Calculated properties

formula	system	method	remark	result
reaction Ru(C6H6)(chd)* → Ru(cyclo[CH2CHCHCHCHCH])(C6H6)* + H* on Ru(0001) precovered with 7.5 CO per nm²	1.59 nm² cell, chd: 1,3-cyclohexadiene	RPBE//rev-vdW-DF2	the reactant is unbound in this method, so this means little	reaction barrier measured from the adsorbed reactant 0.00 eV
elementary step W(CH3)6* → W(CH3)5* + CH3* on the Si-terminated tetragonal WSi2(112) slab bearing 4.8 I per nm²	surface cell area 1.24 nm²	r²SCAN+rVV10//rev-vdW-DF2	the same calculation in rev-vdW-DF2 missed its lab check on clean surfaces' barriers; the barrier may be too high, as the path starts above the reactants' lowest state; the surface itself rearranges; the layer rearranges into a higher form than its reference, and a lower one may exist; the path may rise further; only an estimate, as no saddle converged	reaction barrier measured from the adsorbed reactant 0.76 eV; transition-state energy referenced to the vapor-phase reactant 0.32 eV
elementary step SiH3SiH2* → SiH3* + SiH2* over the Si termination of Mo3Si(110) in the presence of preadsorbed chlorine (4.4 atoms/nm²)	surface cell area 1.35 nm²	RPBE//rev-vdW-DF2	the layer rearranges into a higher form than its reference, and a lower one may exist; an adsorbate has partly split; an adsorbed state may be short-lived	reaction barrier measured from the adsorbed reactant 0.34 eV
reaction cyclo[C(CH3)N(CH3)SiH2N(CH3)]* → SiH2N(C(CH3)(NCH3))(CH3)* on Ni/Si-terminated NiSi(010) (axes b < a < c)	-	RPBE//rev-vdW-DF2	-	reaction barrier measured from the adsorbed reactant 0.44 eV
H loss from adsorbed SiH3CH3 to give SiH2CH3* and H* on the Co/Si termination of CoSi(100) after preadsorption of 6.8 CH3/nm²	surface cell area 1.17 nm²	RPBE//rev-vdW-DF2	the layer rearranges into a higher form than its reference, and a lower one may exist; the reactant is unbound in this method, so this means little	reaction barrier measured from the adsorbed reactant 0.22 eV
reaction Hf(cyclo[CCHCHCHCH])Cl3* → HfCl3* + cyclo[CCHCHCHCH]* on Hf/N-terminated HfN(100)	-	RPBE//rev-vdW-DF2	-	reaction barrier measured from the adsorbed reactant 2.17 eV
the reaction CH3CH2I* → C2H5* + I* on Rh(111) precovered with 1.9 (Cp) per nm²	1.57 nm² cell	optB88-vdW//rev-vdW-DF2	the same calculation in rev-vdW-DF2 missed its lab check on clean surfaces' barriers	reaction barrier measured from the adsorbed reactant 0.37 eV; reverse barrier referenced to the products adsorbed separately 1.72 eV
reaction HMe-amd* → Me-amd* + H* on Co(0001)	HMe-amd: N,N'-dimethylacetamidine, Me-amd: N,N'-dimethylacetamidinate	r²SCAN+rVV10//rev-vdW-DF2	the same calculation in rev-vdW-DF2 missed its lab check	reaction barrier measured from the adsorbed reactant 0.66 eV; transition-state energy referenced to the vapor-phase reactant -1.11 eV
cleavage of CH3N(CH3)CH2C(CH3)O* into CH3N(CH3)CHC(CH3)O* and H* on Al/Cu-terminated η2-CuAl(001) (setting with b shortest and a longest)	-	rev-vdW-DF2	this method missed its lab check; a much lower path may exist	reaction barrier measured from the adsorbed reactant 1.28 eV; transition-state energy referenced to the vapor-phase reactant -1.53 eV
the reaction H2* → 2 H* on Al-terminated Al3Ti(110) precovered with 8.6 I per nm²	1.4 nm² cell	optB88-vdW//rev-vdW-DF2	the same calculation in rev-vdW-DF2 missed its lab check on clean surfaces' barriers; the surface itself rearranges; the layer rearranges into a lower form than its reference; the layer has a lower arrangement that the search missed; counts from the reactant's rearranged layer; the top may be too high, as its layer is in a higher form than the reactant's; the search may have missed a lower arrangement of the layer; may include a further rebuilding of the surface; a lower path may have been missed; DFT didn't follow the whole path	reaction barrier measured from the adsorbed reactant 1.41 eV
the reaction C2H6* → 2 CH3* on Al/Ru-terminated RuAl(110)	-	rev-vdW-DF2	this method missed its lab check; only an estimate, as no saddle converged	reaction barrier measured from the adsorbed reactant 2.21 eV; transition-state energy referenced to the vapor-phase reactant 1.84 eV
CH2OH_ads → HCHO_ads + H_ads on aluminum-terminated Ni2Al3(10-11)	-	optB88-vdW//rev-vdW-DF2	the same calculation in rev-vdW-DF2 missed its lab check	reaction barrier measured from the adsorbed reactant 0.55 eV
CH3CH(CH3)OH(ads) → CH3C(CH3)OH(ads) + H(ads) on Mo(110) at a PhEt precoverage of 1.7 nm⁻²	1.75 nm² cell, PhEt: ethylbenzene	rev-vdW-DF2	this method missed its lab check on clean surfaces' barriers; the search may have missed a lower arrangement of the layer	reaction barrier measured from the adsorbed reactant 0.99 eV
reaction Hf(MeCp)* → Hf* + (MeCp)* on Si-terminated HfSi(210) (axes b < c < a)	-	optB88-vdW//rev-vdW-DF2	the same calculation in rev-vdW-DF2 missed its lab check; a much lower path may exist	reaction barrier measured from the adsorbed reactant 1.93 eV
elementary step SiH2I2* → SiHI2* + H* on CoSi2(111) (Si termination) with PF3 pre-adsorbed at 1.8 per nm²	surface cell area 1.12 nm²	optB88-vdW//rev-vdW-DF2	the same calculation in rev-vdW-DF2 missed its lab check on clean surfaces' barriers	reaction barrier measured from the adsorbed reactant 0.61 eV; reverse barrier referenced to the products adsorbed separately 1.40 eV
the reaction Al(dmap)(CH3)* → Al(dmap)* + CH3* on Al/Cu-terminated θ-CuAl2(101)	dmap: 1-dimethylamino-2-propoxide	RPBE//rev-vdW-DF2	-	reaction barrier measured from the adsorbed reactant 1.13 eV